Computed values

Na2Ba5Br12 (C2/m)
functional: r2SCAN+rVV10
n(Ba 5p) per atom summed over filled states: 6.0
occupied Ba 5p band centre relative to the VBM: -11.57 eV
n(Br 4p) per atom summed over filled states: 5.8
occupied Br 4p band centre relative to the VBM: -1.40 eV

CuAu4Zn2Sn (R-3m)
functional: r²SCAN
n(Sn 5s) per atom summed over filled states: 1.8
Sn 5s-band center vs. E$_{F}$ (occupied states): -7.10 eV
n(Sn 5p) per atom summed over filled states: 3.0
Sn 5p-band center vs. E$_{F}$ (occupied states): -3.51 eV

WNi2Ir (I-4m2)
functional: r²SCAN
n(W 5d) per atom summed over filled states: 4.9
W 5d-band center vs. E$_{F}$ (occupied states): -3.71 eV
n(Ni 3d) per atom summed over filled states: 8.8
Ni 3d-band center vs. E$_{F}$ (occupied states): -2.18 eV
n(Ir 5d) per atom summed over filled states: 7.9
Ir 5d-band center vs. E$_{F}$ (occupied states): -3.89 eV

Pd$_{8}$Ge$_{2}$As (Immm, No. 71)
functional: r²SCAN
n(As 4s) per atom summed over filled states: 1.7
As 4s-band center vs. E$_{F}$ (occupied states): -11.77 eV
n(As 4p) per atom summed over filled states: 3.3
As 4p-band center vs. E$_{F}$ (occupied states): -5.00 eV

Au$_{3}$MgBa$_{3}$ (C2/m, No. 12)
functional: r²SCAN
n(Ba 5p) per atom summed over filled states: 6.0
Ba 5p-band center vs. E$_{F}$ (occupied states): -14.32 eV
n(Au 5d) per atom summed over filled states: 9.8
Au 5d-band center vs. E$_{F}$ (occupied states): -4.70 eV

Ag3Fe(AsO4)2 (C2/m)
functional: r2SCAN+U
n(As 4p) per atom summed over filled states: 1.2
occupied As 4p band centre relative to the VBM: -5.91 eV
n(O 2p) per atom summed over filled states: 5.0
occupied O 2p band centre relative to the VBM: -3.72 eV

Hf4Ni3As8 (P-4m2)
functional: r²SCAN
n(Hf 5d) per atom summed over filled states: 3.1
Hf 5d-band center vs. E$_{F}$ (occupied states): -3.51 eV
n(Ni 3d) per atom summed over filled states: 8.9
Ni 3d-band center vs. E$_{F}$ (occupied states): -2.20 eV
n(As 4s) per atom summed over filled states: 1.6
As 4s-band center vs. E$_{F}$ (occupied states): -11.81 eV

La2MnAlS6 (P21/c)
functional: r²SCAN
n(La 5d) per atom summed over filled states: 1.7
n(La 4f) per atom summed over filled states: 0.2
occupied La 4f band centre relative to the VBM: -1.56 eV
n(Mn 3d) per atom summed over filled states: 5.3
occupied Mn 3d band centre relative to the VBM: -3.05 eV
n(Al 3p) per atom summed over filled states: 1.7

In$_{6}$YLa (P$\bar{6}$m2, No. 187)
functional: r²SCAN
n(La 5d) per atom summed over filled states: 2.5
La 5d-band center vs. E$_{F}$ (occupied states): -2.22 eV
n(La 4f) per atom summed over filled states: 0.2
La 4f-band center vs. E$_{F}$ (occupied states): -1.19 eV
n(Y 4d) per atom summed over filled states: 2.2
Y 4d-band center vs. E$_{F}$ (occupied states): -2.14 eV

Ti4IrIn (C2/m)
functional: r²SCAN
n(In 5p) per atom summed over filled states: 2.7
In 5p-band center vs. E$_{F}$ (occupied states): -2.93 eV

C$_{4}$H$_{9}$NOS$_{2}$ (P$\bar{1}$, No. 2)
functional: r2SCAN+rVV10
n(C 2p) per atom summed over filled states: 2.9
occupied C 2p band centre relative to the VBM: -5.43 eV
n(H 1s) per atom summed over filled states: 0.6
occupied H 1s band centre relative to the VBM: -5.59 eV
n(O 2p) per atom summed over filled states: 4.5
occupied O 2p band centre relative to the VBM: -4.03 eV

Zn$_{15}$Ag$_{2}$La$_{2}$ (R$\bar{3}$m, No. 166)
functional: r²SCAN
n(Zn 3d) per atom summed over filled states: 10
Zn 3d-band center vs. E$_{F}$ (occupied states): -7.58 eV